Calculated properties

orthorhombic Al₉Ir₃Hf₂ (Cmcm) by DFT-r2SCAN -> ε2^inter(0.5 eV) 14, ε2^inter(0.75 eV) 14, ε2^inter(1 eV) 16, ε2^inter(1.25 eV) 23, ε2^inter(1.5 eV) 24, ε2^inter(2 eV) 29
tetragonal Rh₂MnMgC (P4/mmm) by DFT-r2SCAN -> ε2^inter(0.5 eV) 23, ε2^inter(0.75 eV) 24, ε2^inter(1 eV) 24, ε2^inter(1.25 eV) 22, ε2^inter(1.5 eV) 20, ε2^inter(2 eV) 21
orthorhombic V₅TaS₂ (Immm) by DFT-r2SCAN -> ε2^inter(0.5 eV) 72, ε2^inter(0.75 eV) 51, ε2^inter(1 eV) 42, ε2^inter(1.25 eV) 38, ε2^inter(1.5 eV) 30, ε2^inter(2 eV) 25
pyrite copper disulfide by r²SCAN+rVV10 -> ε2^inter(0.5 eV) 18, ε2^inter(0.75 eV) 13, ε2^inter(1 eV) 8.7, ε2^inter(1.25 eV) 4.8, ε2^inter(1.5 eV) 3.5, ε2^inter(2 eV) 0.85
monoclinic SnGaAu₃ (P2₁/m) by DFT-r2SCAN -> ε2^inter(0.5 eV) 86, ε2^inter(0.75 eV) 58, ε2^inter(1 eV) 43, ε2^inter(1.25 eV) 42, ε2^inter(1.5 eV) 32, ε2^inter(2 eV) 20
Mg2RhIr (Fm-3m) by DFT-r2SCAN -> ε2^inter(0.5 eV) 36, ε2^inter(0.75 eV) 13, ε2^inter(1 eV) 5.6, ε2^inter(1.25 eV) 5.2, ε2^inter(1.5 eV) 7.3, ε2^inter(2 eV) 8.4
tetragonal Au₂La₂Sr (P4/mbm) by DFT-r2SCAN -> ε2^inter(0.5 eV) 84, ε2^inter(0.75 eV) 44, ε2^inter(1 eV) 35, ε2^inter(1.25 eV) 31, ε2^inter(1.5 eV) 21, ε2^inter(2 eV) 13
orthorhombic GaIn₆Mg₅ (Immm) by DFT-r2SCAN -> ε2^inter(0.5 eV) 136, ε2^inter(0.75 eV) 72, ε2^inter(1 eV) 49, ε2^inter(1.25 eV) 48, ε2^inter(1.5 eV) 42, ε2^inter(2 eV) 21
tetragonal Al₂Pt₉Hf (P4/mmm) by DFT-r2SCAN -> ε2^inter(3 eV) 20, ε2^inter(5 eV) 9.2
Sc2PdZn16 (R3m) by DFT-r2SCAN -> ε2^inter(3 eV) 21, ε2^inter(5 eV) 5.9
orthorhombic Ni₄Y₃Ge₂Si₂ (Immm) by DFT-r2SCAN -> ε2^inter(0.5 eV) 26, ε2^inter(0.75 eV) 21, ε2^inter(1 eV) 22, ε2^inter(1.25 eV) 21, ε2^inter(1.5 eV) 16, ε2^inter(2 eV) 17
Ta3ReRu (P4/mmm) by DFT-r2SCAN -> ε2^inter(3 eV) 22, ε2^inter(5 eV) 15
orthorhombic SnPdNb₂ (Immm) by DFT-r2SCAN -> ε2^inter(3 eV) 16, ε2^inter(5 eV) 11
rhombohedral Al₂Ti₃ (R3̄m) by DFT-r2SCAN -> ε2^inter(3 eV) 15, ε2^inter(5 eV) 6.9
rhombohedral Cr₃VTa₂ (R3̄m) by DFT-r2SCAN -> ε2^inter(3 eV) 20, ε2^inter(5 eV) 12
cubic Ta₂Am₂O₇ (Fd3̄m) by DFT-r2SCAN -> ε2^inter(3 eV) 2.4, ε2^inter(5 eV) 1.2